Simulation summary

- RuPt2Zn intermetallic (space group I-4m2): PET-OMat-S (machine-learned potential) frequency of the lowest Γ-point optical mode (negative values denote imaginary frequencies) 124.6 cm-1
- Cu2CdHfS2Se2 (space group Fmm2): PBEsol frequency of the lowest Γ-point optical mode (negative values denote imaginary frequencies) 44.52 cm-1
- epsilon-Ti2N (space group P42/mnm), +1.5% uniaxial strain along [110], other dimensions held: GFN1-xTB (tight binding) frequency of the lowest Γ-point optical mode (negative values denote imaginary frequencies) -135.0 cm-1
- NbRhCu4 intermetallic (space group F-43m), at 6 GPa: r2SCAN frequency of the lowest Γ-point optical mode (negative values denote imaginary frequencies) 104.2 cm-1
- paramontroseite vanadium dioxide: MACE-MPA-0 (machine-learned potential) (remark: doubtful: it relaxed to a cell whose proportions differ from the given one's by over 8%) frequency of the lowest Γ-point optical mode (negative values denote imaginary frequencies) 61.00 cm-1
- ScInAl2N4 (space group P-4m2), -1.2% biaxial strain in the (100) plane: r2SCAN frequency of the lowest Γ-point optical mode (negative values denote imaginary frequencies) 118.5 cm-1, directionally averaged lattice thermal conductivity κL at 300 K 67.45 W m-1 K-1, κL perpendicular to c at 300 K 87.95 W m-1 K-1, lattice thermal conductivity in the c direction at 300 K 26.45 W m-1 K-1, isotopically pure lattice thermal conductivity κ_pure at 300 K, averaged over x, y and z 67.71 W m-1 K-1
- AuAs (gold arsenide) (space group Cmcm), on the lattice of AuSb: r2SCAN frequency of the lowest Γ-point optical mode (negative values denote imaginary frequencies) -50.23 cm-1
- NbAg2Cu intermetallic (space group P4/mmm): PBEsol frequency of the lowest Γ-point optical mode (negative values denote imaginary frequencies) 52.31 cm-1
- SrPbWMoO8 (space group I-4): PBEsol frequency of the lowest Γ-point optical mode (negative values denote imaginary frequencies) 64.77 cm-1, one-third of the trace of the high-frequency dielectric tensor 4.447, directionally averaged long-wavelength refractive index 2.109, ne − no -0.056
- In5P2As3 (space group Cm), at 6 GPa: PET-OMAD-S (machine-learned potential) frequency of the lowest Γ-point optical mode (negative values denote imaginary frequencies) 38.33 cm-1
- CsLiCdF6 (space group P312): HSE06 frequency of the lowest Γ-point optical mode (negative values denote imaginary frequencies) -344.4 cm-1
- Cs2PdBr3Cl (space group Amm2): HSE06 frequency of the lowest Γ-point optical mode (negative values denote imaginary frequencies) 46.15 cm-1
- cubic copper nitride, +1.5% uniaxial strain along [111]: AM05 frequency of the lowest Γ-point optical mode (negative values denote imaginary frequencies) 84.04 cm-1
- Ti3C (titanium carbide) (space group Cmmm): HSE06 frequency of the lowest Γ-point optical mode (negative values denote imaginary frequencies) 198.4 cm-1
- rock-salt InAs (space group Fm-3m), +1% biaxial strain in the (001) plane: HISS frequency of the lowest Γ-point optical mode (negative values denote imaginary frequencies) 87.44 cm-1
- AgBrCl (space group P21/m): GFN1-xTB (tight binding) (remark: doubtful: it relaxed to a cell whose proportions differ from the given one's by over 8%) frequency of the lowest Γ-point optical mode (negative values denote imaginary frequencies) 27.15 cm-1
- TiRhBi intermetallic (space group F-43m): vdW-DF3-opt2 frequency of the lowest Γ-point optical mode (negative values denote imaginary frequencies) 179.1 cm-1
- RuO2 (space group P42/mnm), -1.5% biaxial strain in the (001) plane: PBEsol frequency of the lowest Γ-point optical mode (negative values denote imaginary frequencies) 171.7 cm-1
- YGaAlN3 (space group P63mc): r2SCAN frequency of the lowest Γ-point optical mode (negative values denote imaginary frequencies) 19.57 cm-1, directionally averaged lattice thermal conductivity κL at 300 K 30.21 W m-1 K-1, κL perpendicular to c at 300 K 39.63 W m-1 K-1, lattice thermal conductivity in the c direction at 300 K 11.38 W m-1 K-1, isotopically pure lattice thermal conductivity κ_pure at 300 K, averaged over x, y and z 30.75 W m-1 K-1
- CsIrS2 (cesium iridium sulfide) (space group P63/mmc): SOGGA11 frequency of the lowest Γ-point optical mode (negative values denote imaginary frequencies) 32.77 cm-1, one-third of the trace of the high-frequency dielectric tensor 9.308, directionally averaged long-wavelength refractive index 3.051
- Ge5Si3 (space group Cm): PBEsol frequency of the lowest Γ-point optical mode (negative values denote imaginary frequencies) 66.55 cm-1
- In5Al3Sb8 (indium aluminum antimonide) (space group Cm): MACE-MPA-0 (machine-learned potential) frequency of the lowest Γ-point optical mode (negative values denote imaginary frequencies) 31.03 cm-1
- Hf5Zn intermetallic (space group P-62m): PET-OMAD-S (machine-learned potential) frequency of the lowest Γ-point optical mode (negative values denote imaginary frequencies) 77.72 cm-1
- Y2Co2Cu intermetallic (space group Immm), on the lattice of Y2Ir2Cu: PBEsol frequency of the lowest Γ-point optical mode (negative values denote imaginary frequencies) 89.79 cm-1
- MgLaAg2 (space group R-3m): HSE06 frequency of the lowest Γ-point optical mode (negative values denote imaginary frequencies) 83.44 cm-1
- zinc hexafluorotitanate (space group Fm-3m): r2SCAN frequency of the lowest Γ-point optical mode (negative values denote imaginary frequencies) -43.93 cm-1, one-third of the trace of the high-frequency dielectric tensor 2.367, directionally averaged long-wavelength refractive index 1.538, ne − no 0.000
- Ga3Al2Sb5 (gallium aluminum antimonide) (space group Imm2): r2SCAN frequency of the lowest Γ-point optical mode (negative values denote imaginary frequencies) 51.43 cm-1, directionally averaged lattice thermal conductivity κL at 300 K 36.76 W m-1 K-1, isotopically pure lattice thermal conductivity κ_pure at 300 K, averaged over x, y and z 37.47 W m-1 K-1
- Mg2Si (space group Fm-3m): r2SCAN frequency of the lowest Γ-point optical mode (negative values denote imaginary frequencies) 264.6 cm-1
- KSr2AsO (space group P4/mmm): PBEsol frequency of the lowest Γ-point optical mode (negative values denote imaginary frequencies) 25.81 cm-1
- hcp iron (space group P63/mmc), +1.5% biaxial strain in the (11-20) plane, other dimensions held: r2SCAN frequency of the lowest Γ-point optical mode (negative values denote imaginary frequencies) 232.7 cm-1
- Al3B2P3As2 (space group R3m), +0.75% biaxial strain in the (0001) plane: PBEsol frequency of the lowest Γ-point optical mode (negative values denote imaginary frequencies) 62.14 cm-1
- In2Al2PAs3 (space group P-4m2), +2% biaxial strain in the (110) plane: PBEsol+D4 frequency of the lowest Γ-point optical mode (negative values denote imaginary frequencies) 53.97 cm-1